First-principles data

Task: estimate the LAK on r²SCAN geometries result for an O atom (bonded to 1 In, 1 Ga and 1 Zn; 2.99 Å from the defect) at interstitial H (charge -1; as a hydroxyl; nearest metals Ga at 2.3 Å, Zn at 2.4 Å, Zn at 2.7 Å, Ga at 2.8 Å and In at 2.9 Å) in low-density non-crystalline InGaZnO4 (mass density 5.53 g/cm³) (remark: such values missed their lab check; a learned potential made the glass; metals trap two of the electrons, and in HSE06 such forms are almost never as stable as charge +1).
Answer: ¹⁷O C_Q 5.06 MHz

Q: What does r2SCAN give for an O atom (bonded to 2 In and 2 Zn; 3.47 Å from the defect) at interstitial H (charge +1; as a hydroxyl; nearest metals Zn at 2.3 Å, In at 2.4 Å, In at 2.5 Å, Zn at 2.6 Å and In at 3.0 Å) in amorphous InGaZnO_x (In/Ga/Zn molar ratio 5/1/6) (remark: such values missed their lab check; a learned potential made the glass)?
A: The ¹⁷O C_Q is -3.49 MHz and the asymmetry ηQ of the quadrupole coupling tensor is 0.47.

Task: estimate the HSE06 on r²SCAN geometries result for an O atom (of a hydroxyl; neighbours Zn at 1.98 Å (which has 3 O), In at 2.18 Å (5 O), Zn at 2.21 Å (5 O); H at 1.012 Å; 1.01 Å from the defect) at an O vacancy holding two H (charge +2; as one H on metal and a hydroxyl; the missing O was bonded to 1 In and 3 Zn; nearest metals Zn at 1.9 Å, Zn at 1.9 Å, In at 2.4 Å, Zn at 2.5 Å and Zn at 3.0 Å) in amorphous In-Zn-O with In:Zn = 1:3 (remark: such values missed their lab check; a learned potential made the glass).
Answer: ¹⁷O C_Q -4.11 MHz and asymmetry ηQ of the quadrupole coupling tensor 0.65

Task: estimate the HSE06 on r²SCAN geometries result for an O atom (of a hydroxyl; neighbours Zn at 2.02 Å (which has 4 O), Zn at 2.04 Å (4 O), Zn at 2.20 Å (5 O); H at 0.972 Å; 0.97 Å from the defect) at interstitial H (charge +1; as a hydroxyl; nearest metals Zn at 2.4 Å, Zn at 2.4 Å, Zn at 2.6 Å, Zn at 2.7 Å and Zn at 2.7 Å) in amorphous In-Zn-O with In:Zn = 1:5 (remark: such values missed their lab check; a learned potential made the glass).
Answer: ¹⁷O C_Q -6.41 MHz and asymmetry ηQ of the quadrupole coupling tensor 0.51

Q: What does r2SCAN give for an O atom (bonded to 3 In and 1 Ga at 1.89 to 2.33 Å) in amorphous In-Ga-O with In:Ga = 3:1 (melt-quench model no. 3, without defects) (remark: such values missed their lab check; a learned potential made the glass)?
A: The ¹⁷O C_Q is 2.18 MHz and the asymmetry ηQ of the quadrupole coupling tensor is 0.35.

Task: estimate the LAK on r²SCAN geometries result for an O atom (bonded to 2 Ga and 2 Zn; to 2 Ga and 1 Zn without the defect; 2.59 Å from the defect) at an O vacancy holding one H (charge +1; as H on metal; the missing O was bonded to 2 Ga and 1 Zn; nearest metals Zn at 1.9 Å, Ga at 2.1 Å, Ga at 2.2 Å, Ga at 3.2 Å and Zn at 3.2 Å) in amorphous Ga-Zn oxide (Ga:Zn = 1:1) (remark: such values missed their lab check; a learned potential made the glass).
Answer: ¹⁷O C_Q 2.17 MHz

Q: What does r2SCAN give for an O atom (bonded to 1 In and 3 Zn; 3.02 Å from the defect) at interstitial H (charge -1; as a hydroxyl; nearest metals Zn at 2.5 Å, Zn at 2.5 Å, Zn at 2.6 Å, In at 2.6 Å and In at 2.6 Å) in amorphous In-Zn oxide (In:Zn = 1:1) (remark: such values missed their lab check; a learned potential made the glass; metals trap two of the electrons, and in HSE06 such forms are almost never as stable as charge +1)?
A: The ¹⁷O C_Q is -1.68 MHz and the asymmetry ηQ of the quadrupole coupling tensor is 0.59.

Q: What does LAK on r²SCAN geometries give for an O atom (bonded to 1 In, 1 Ga and 2 Zn; 2.99 Å from the defect) at interstitial H (charge +1; as a hydroxyl; nearest metals Zn at 2.3 Å, Ga at 2.4 Å, Zn at 2.7 Å, In at 2.8 Å and Ga at 2.9 Å) in amorphous In-Ga-Zn oxide (In:Ga:Zn = 3:1:2) (remark: such values missed their lab check; a learned potential made the glass)?
A: The ¹⁷O C_Q is -1.98 MHz.

Q: What does HSE06 on r²SCAN geometries give for an O atom (bonded to 2 In and 2 Zn; 3.44 Å from the defect) at interstitial H (charge -1; as a hydroxyl; nearest metals In at 2.6 Å, Zn at 2.7 Å, In at 2.7 Å, In at 2.7 Å and In at 2.8 Å) in amorphous In-Ga-Zn oxide (In:Ga:Zn = 2:1:2) (remark: such values missed their lab check; a learned potential made the glass; it may ionize in a larger cell; metals trap two of the electrons, and in HSE06 such forms are almost never as stable as charge +1; includes a lasting rearrangement of the glass)?
A: The ¹⁷O C_Q is -1.65 MHz.

Task: estimate the LAK on r²SCAN geometries result for an O atom (bonded to 1 In, 1 Ga and 2 Zn; 3.96 Å from the defect) at interstitial H (charge +1; as a hydroxyl; nearest metals Ga at 2.5 Å, Zn at 2.5 Å, In at 3.0 Å, Ga at 3.4 Å and In at 3.4 Å) in amorphous InGaZnO_x (In/Ga/Zn molar ratio 1/4/1) (remark: such values missed their lab check; a learned potential made the glass).
Answer: ¹⁷O C_Q -1.32 MHz

Q: What does HSE06 on r²SCAN geometries give for an O atom (bonded to 3 In and 1 Ga at 1.84 to 2.35 Å) in amorphous InGaZnO_x (In/Ga/Zn molar ratio 3/1/1) (melt-quench model no. 2, without defects) (remark: such values missed their lab check; a learned potential made the glass; the sign means little, as η is near 1)?
A: The ¹⁷O C_Q is 1.72 MHz.

Q: What does HSE06 on r²SCAN geometries give for an O atom (bonded to 3 In and 1 Zn; 3.82 Å from the defect) at interstitial H (charge +1; as a hydroxyl; nearest metals Zn at 2.3 Å, Zn at 2.4 Å, In at 2.4 Å, Zn at 2.4 Å and In at 2.8 Å) in amorphous In-Zn-O with In:Zn = 1:2 (remark: such values missed their lab check; a learned potential made the glass)?
A: The ¹⁷O C_Q is 1.88 MHz.

Q: What does r2SCAN give for an O atom (bonded to 1 In and 2 Ga; 3.24 Å from the defect) at interstitial H (charge -1; as H on metal; nearest metals In at 1.7 Å, Ga at 2.6 Å, Zn at 2.7 Å, Ga at 2.8 Å and Zn at 3.1 Å) in amorphous In-Ga-Zn oxide (In:Ga:Zn = 2:1:3) (remark: such values missed their lab check; a learned potential made the glass; usually not the lowest form at this charge; includes a lasting rearrangement of the glass)?
A: The ¹⁷O C_Q is 4.65 MHz and the asymmetry ηQ of the quadrupole coupling tensor is 0.77.

Task: estimate the r²SCAN with semicore states result for an O atom (bonded to 4 In at 2.12 to 2.30 Å) in amorphous InGaZnO_x (In/Ga/Zn molar ratio 3/2/1) (melt-quench model no. 2, without defects) (remark: such values missed their lab check; a learned potential made the glass).
Answer: ¹⁷O C_Q -2.21 MHz

Q: What does HSE06 on r²SCAN geometries give for an O atom (bonded to 2 In and 1 Ga; 2.69 Å from the defect) at an O vacancy holding two H (charge +2; as one H on metal and a hydroxyl; the missing O was bonded to 2 In and 2 Zn; nearest metals Zn at 1.9 Å, In at 2.2 Å, In at 2.2 Å, Zn at 2.6 Å and Zn at 3.5 Å) in amorphous InGaZnO_x (In/Ga/Zn molar ratio 2/1/1) (remark: such values missed their lab check; a learned potential made the glass)?
A: The ¹⁷O C_Q is 5.26 MHz.

Task: estimate the LAK on r²SCAN geometries result for an O atom (bonded to 2 In and 1 Zn; 2.72 Å from the defect) at an O vacancy (charge +2; the missing O was bonded to 1 In and 2 Zn; nearest metals In at 2.4 Å, Zn at 2.4 Å, Zn at 2.7 Å, In at 3.6 Å and In at 3.7 Å) in amorphous In-Zn-O with In:Zn = 5:1 (remark: such values missed their lab check; a learned potential made the glass).
Answer: ¹⁷O C_Q 4.38 MHz